First-principles data

r²SCAN on HSE06 geometries predicts that Au on Ti's site in tetragonal SrTiO3 [I4/mcm] (charge 0, spin 1/2, about C1 symmetry, nucleus: Ti with 6 O at 1.83 to 2.02 Å, 3.95 Å from the atom with the most spin) (remark: not checked against measurements; this charge is never the stable one; some of the distortion may be the host's own) has a ⁴⁷Ti QCC of -18.9 MHz.
HSE06 predicts that hafnium-site titanium paired with hafnium-site gallium in ordered Hf<sub>0.5</sub>Zr<sub>0.5</sub>O<sub>2</sub> [Pc] (polar orthorhombic phase, Hf and Zr in alternate (001) planes, charge 0, spin 1/2, about C1 symmetry, nucleus: Ti with 7 O at 1.85 to 2.38 Å, part of the defect, 1.85 Å from the atom with the most spin) (remark: not checked against measurements; a lower, rearranged state exists; the sign means little, as η is near 1) has a ⁴⁷Ti QCC of -41.3 MHz and an electric field gradient asymmetry parameter of 0.98.